Simulation summary

| formula | system | method | remark | result |
|---|---|---|---|---|
| the reaction SiH(CH3)3* → SiH(CH3)2* + CH3* on Ir(111) precovered with 7.8 CH3 per nm² | 1.03 nm² cell | harmonic transition-state theory on RPBE//rev-vdW-DF2 | only an estimate, as no saddle converged; may be too fast, as any rise to the separated fragments isn't counted; the reactant is unbound in this method, so this means little | log10 of the forward rate constant in s⁻¹ (200 °C) -28.3; log10 of the forward rate constant in s⁻¹ (300 °C) -21.5; log10 of the forward rate constant in s⁻¹ (400 °C) -16.6 |
| formation of C* and O* from surface-bound CO on the (110) facet of Mo with preadsorbed F at an areal density of 10.7 nm⁻² | 1.12 nm² cell | harmonic transition-state theory on rev-vdW-DF2 | this method missed its lab check on clean surfaces' barriers; the layer rearranges into a higher form than its reference, and a lower one may exist; the layer has a lower arrangement that the search missed | log10 of the forward rate constant in s⁻¹ (200 °C) 0.5; log10 of the forward rate constant in s⁻¹ (300 °C) 2.4; log10 of the forward rate constant in s⁻¹ (400 °C) 3.8 |
| reaction Ru(cyclo[C(C(CH3)2)CHCHC(CH3)CHCH])(tmm)* → Ru(tmm)* + cyclo[C(C(CH3)2)CHCHC(CH3)CHCH]* on Ru(0001) | tmm: trimethylenemethane | harmonic transition-state theory on r2SCAN+rVV10//rev-vdW-DF2 | the same calculation in rev-vdW-DF2 missed its lab check on barriers; an adsorbate's ring lies on the surface, and has nearly left its metal | log10 of the forward rate constant in s⁻¹ (200 °C) 3.7; log10 of the forward rate constant in s⁻¹ (300 °C) 5.1; log10 of the forward rate constant in s⁻¹ (400 °C) 6.2 |
| CH3CH2CH2CH3(ads) → CH3CH2CH2CH2(ads) + H(ads) on RuAl(110) with mixed Al/Ru termination | - | harmonic transition-state theory on RPBE//rev-vdW-DF2 | the reactant is unbound in this method, so this means little | log10 of the forward rate constant in s⁻¹ (200 °C) 4.7; log10 of the forward rate constant in s⁻¹ (300 °C) 6.0; log10 of the forward rate constant in s⁻¹ (400 °C) 7.0 |
| reaction Ni(CH2CHCH2)(Cp)* → Ni(cyclo[CCHCHCHCH])(CH2CHCH2)* + H* on Al/Ni-terminated NiAl(110) precovered with 22.4 Ni per nm² | 0.94 nm² cell | harmonic transition-state theory on r2SCAN+rVV10//rev-vdW-DF2 | the same calculation in rev-vdW-DF2 missed its lab check on clean surfaces' barriers; the surface itself rearranges; may include the slab's own magnetism; the program warned about an electronic state; an adsorbate's ring lies on the surface, and has nearly left its metal; an adsorbed state may be short-lived; the barrier may be too high, as the path starts above the reactants' lowest state; only an estimate, as no saddle converged; may be too fast, as any rise to the separated fragments isn't counted | log10 of the forward rate constant in s⁻¹ (200 °C) 6.8; log10 of the forward rate constant in s⁻¹ (300 °C) 7.9; log10 of the forward rate constant in s⁻¹ (400 °C) 8.7 |
| reaction Rh(EtCp)(cod)* → Rh(cyclo[C(CHCH3)CHCHCHCH])(cod)* + H* on Rh(211) precovered with 7.9 NH per nm² | 1.78 nm² cell, cod: 1,5-cyclooctadiene | harmonic transition-state theory on RPBE//rev-vdW-DF2 | may be too fast, as any rise to the separated fragments isn't counted; the reactant is unbound in this method, so this means little | log10 of the forward rate constant in s⁻¹ (200 °C) 7.6; log10 of the forward rate constant in s⁻¹ (300 °C) 8.4; log10 of the forward rate constant in s⁻¹ (400 °C) 9.0 |
| surface decomposition of CH3CHCH2N(CH3)CH3* to CH3CHCHN(CH3)CH3* + H* on the Al termination of Ni2Al3(10-11) | - | harmonic transition-state theory on r2SCAN+rVV10//rev-vdW-DF2 | the same calculation in rev-vdW-DF2 missed its lab check on barriers | log10 of the forward rate constant in s⁻¹ (200 °C) 0.1; log10 of the forward rate constant in s⁻¹ (300 °C) 2.6; log10 of the forward rate constant in s⁻¹ (400 °C) 4.5; log10 of the backward rate constant in s⁻¹ (300 °C, per site at unit coverages) 0.7 |